* amorphous Ga-Zn-O with Ga:Zn = 5:1, Ga atom (neighbours O at 1.79, 1.83, 1.87 and 1.89 Å; nearest metal Ga at 3.05 Å; 4.66 Å from the defect) at an O vacancy holding one H (charge 0; as H on metal; the missing O was bonded to 3 Ga; nearest metals Ga at 1.6 Å, Ga at 1.7 Å, Ga at 2.3 Å, Ga at 3.3 Å and Ga at 3.4 Å): LAK on r2SCAN geometries (remark: a learned potential made the glass; this form is never the stable one in HSE06) net s spin on the atom (in its PAW sphere) 0.002 electrons, net p spin on the atom (in its PAW sphere) 0.002 electrons, net d spin on the atom (in its PAW sphere) 0.001 electrons
* amorphous InGaZnO_x (In/Ga/Zn molar ratio 5/1/6), O atom (neighbours Zn at 1.99 Å (which has 4 O), Zn at 2.00 Å (5 O), Zn at 2.02 Å (5 O), In at 2.09 Å (2 O); 3.21 Å from the defect) at an O vacancy holding one H (charge 0; as H on metal; the missing O was bonded to 2 In and 2 Zn; nearest metals In at 1.6 Å, In at 2.1 Å, Zn at 2.3 Å, Zn at 3.1 Å and Zn at 3.5 Å): r²SCAN (remark: a learned potential made the glass; it may ionize in a larger cell; this form is never the stable one in HSE06) net s spin on the atom (in its PAW sphere) 0.005 electrons, net p spin on the atom (in its PAW sphere) 0.059 electrons
* amorphous InGaZnO_x (In/Ga/Zn molar ratio 2/1/1), In atom (neighbours O at 2.08, 2.10, 2.18, 2.25, 2.30 and 2.55 Å; nearest metal Ga at 3.11 Å; 2.35 Å from the defect) at an O vacancy with one H 2.4 Å away (charge 0; as H on metal; the missing O was bonded to 1 In and 2 Ga; the metals nearest to the vacant site are In at 1.8 Å, In at 2.4 Å, Ga at 2.6 Å, Zn at 3.0 Å and Ga at 3.5 Å): HSE06 on r2SCAN geometries (remark: a learned potential made the glass; this form is never the stable one in HSE06) net s spin on the atom (in its PAW sphere) 0.000 electrons, net p spin on the atom (in its PAW sphere) 0.002 electrons, net d spin on the atom (in its PAW sphere) 0.005 electrons
* amorphous In-Ga-Zn oxide (In:Ga:Zn = 1:2:1), H atom (neighbours Zn at 1.80 Å (which has 4 O), In at 1.97 Å (5 O), In at 2.34 Å (5 O); nearest O at 2.27 and 2.35 Å) at an O vacancy holding one H (charge 0; as H on metal; the missing O was bonded to 1 In, 2 Ga and 1 Zn; nearest metals Ga at 1.8 Å, In at 1.9 Å, Zn at 2.6 Å, Ga at 2.6 Å and In at 3.6 Å): r²SCAN (remark: a learned potential made the glass; this form is never the stable one in HSE06) net s spin on the atom (in its PAW sphere) 0.030 electrons